DFT results

triclinic Pt3CTe (P-1, triclinic) was studied in r²SCAN+rVV10, where its energy of formation equals 0.0 eV/atom.
orthorhombic Ni2MoS5 (Pmn2_1, orthorhombic) was studied in r²SCAN+rVV10, where its energy of formation equals -0.6 eV/atom.
triclinic NbVF6 (P-1, triclinic) was studied in r²SCAN+U, where its energy of formation equals -3.2 eV/atom.
monoclinic BiMg2Se3F (P2/c, monoclinic) (nonmagnetic calculation) was studied in r²SCAN+rVV10, where its energy of formation equals -1.6 eV/atom.
LaYNi2Te5 (C2) was studied in r²SCAN+rVV10, where its energy of formation equals -1.0 eV/atom.
Within r²SCAN+rVV10, orthorhombic Sn3O2 (Cmme, orthorhombic) is found to have an energy of formation of -1.0 eV/atom.
monoclinic La2NbO5 (C2/m, monoclinic) (nonmagnetic calculation) was studied in r²SCAN, where its energy of formation equals -3.4 eV/atom.
triclinic AgMn(SeO4)2 (P-1, triclinic) was studied in HSE, where its energy of formation equals -0.8 eV/atom.
orthorhombic Ge5Se4S (Pnma, orthorhombic) was studied in r²SCAN+rVV10, where its energy of formation equals -0.2 eV/atom.
As measured, RuSi (phase not stated) has a formation enthalpy of -84.5 kJ/mol, or -0.438 eV/atom (298 K). B2 RuSi was studied in r²SCAN, where its energy of formation equals -0.6 eV/atom.
Within r²SCAN+rVV10, Sn3GeTe4 (Cm) is found to have an energy of formation of -0.2 eV/atom.
Within r²SCAN, monoclinic Mg3RuO5 (C2/m, monoclinic) is found to have an energy of formation of -2.3 eV/atom.
Within r²SCAN, tetragonal Nb3MnC (P4/nmm, tetragonal) is found to have an energy of formation of -0.2 eV/atom.
rhombohedral ScZrPt6 (R-3m, rhombohedral) was studied in r²SCAN, where its energy of formation equals -1.1 eV/atom.
Experimentally, As2O5 (orthorhombic, P212121) has a formation enthalpy of -1.369 eV/atom (298.15 K). Within r²SCAN+rVV10, As2O5 (C2/c) is found to have an energy of formation of -1.2 eV/atom.
Within r²SCAN, tetragonal NdTcAsO (P4/nmm, tetragonal) is found to have an energy of formation of -1.9 eV/atom.